Simulation summary

r2SCAN run on Li2TiGeO5 [Pmn2_1] (remark: without LO-TO splitting) finished: highest zone-center phonon frequency = 864 cm-1